compound & symmetry & case & theory & remark & CBM depth below vacuum [eV] \\
\hline
ordered Hf$_{0.5}$Ti$_{0.5}$O$_{2}$ & P2$_{1}$/m & (010) slab, thickness t = 3.6 Å & SCAN & doubtful: the cells may differ in a second way, such as a distortion that only some of them made, so their differences needn't come from the stated change & 4.1 \\
Sc$_{2}$GaN$_{3}$ & Cmc2$_{1}$ & (100) slab, thickness t = 16.1 Å & DFT (PBEsol) & - & 1.9 \\
Ag2CeAs2 & P-3m1 & (11-20) surface, 6.5 Å film & DFT (PBE) & - & 4.1 \\
ordered In$_{0.25}$Ga$_{0.75}$As$_{0.5}$Sb$_{0.5}$ & P3m1 & (11-20) slab, thickness t = 10.7 Å & DFT (PBE) & - & 4.1 \\
ordered Ga$_{0.6}$Al$_{0.4}$As & Imm2 & (100) slab, thickness t = 8.1 Å & PBEsol+D3(BJ) & - & 4.1 \\
YLuN$_{2}$ & P4/mmm & (110) slab, thickness t = 7.1 Å & hybrid DFT (HSE06) & - & 2.5 \\
ordered Sn$_{0.5}$Ge$_{0.5}$O$_{2}$ & I-4m2 & (100) slab, thickness t = 7.8 Å & DFT (PBE) & - & 5.3 \\
Cs$_{2}$SnF$_{6}$ & P-3m1 & (11-20) slab, thickness t = 6.3 Å & DFT (PBEsol) & - & 2.2 \\